| Crystal | System | Functional | Remark | Formation plus migration energy for long-range diffusion, from the lowest-energy site, charge state +1 [eV] |
|---|---|---|---|---|
| H_i in a-SnO₂ | 156-atom supercell, sample 3, EF at the CBM, referenced to ½H₂ | DFT-HSE06 | a learned potential made the glass; the activation energy is too high, to judge by measurements on In-Ga-Zn oxides | -0.62 |
| H_i defect in amorphous In-W-Zn oxide, cation ratio In:W:Zn = 3:1:2 | 155-atom supercell, sample 2, EF at the CBM, referenced to ½H₂ | DD-PBE0 | a learned potential made the glass; the activation energy is too high, to judge by measurements on In-Ga-Zn oxides | 0.96 |
| hydrogen interstitial (H_i) in amorphous In-Zn oxide with In:Zn = 1:1 | 162-atom supercell, sample 4, EF at the CBM, referenced to ½H₂ | DFT-r2SCAN | a learned potential made the glass; the activation energy is too high, to judge by measurements; corrected for the glass's own relaxation | -0.29 |
| interstitial H in amorphous In-Al-Zn oxide (In:Al:Zn = 3:1:2) | 154-atom sample no. 5, Fermi level at the conduction band minimum, against ½H2 | DFT-r2SCAN | a learned potential made the glass; the activation energy is too high, to judge by measurements on In-Ga-Zn oxides | 0.08 |
| interstitial H in amorphous In-W oxide (In:W = 14:1) | 156-atom sample no. 6, Fermi level at the conduction band minimum, against ½H2 | HISS | a learned potential made the glass; the activation energy is too high, to judge by measurements on In-Ga-Zn oxides | 0.28 |
| interstitial H in amorphous In2O3 (in cells of 150 atoms) | 150-atom sample no. 5, Fermi level at the conduction band minimum, against ½H2 | DFT-r2SCAN | a learned potential made the glass; the activation energy is too high, to judge by measurements on In-Ga-Zn oxides | -0.41 |
| interstitial H in amorphous In-Sn-Zn oxide (In:Sn:Zn = 1:1:1) | 150-atom sample no. 5, Fermi level at the conduction band minimum, against ½H2 | DFT-HSE06 | a learned potential made the glass; the activation energy is too high, to judge by measurements on In-Ga-Zn oxides | 0.05 |
| hydrogen interstitial (H_i) in amorphous In-Si oxide with In:Si = 5:1 | 155-atom supercell, sample 2, EF at the CBM, referenced to ½H₂ | DD-PBE0 | a learned potential made the glass; the activation energy is too high, to judge by measurements on In-Ga-Zn oxides | 0.21 |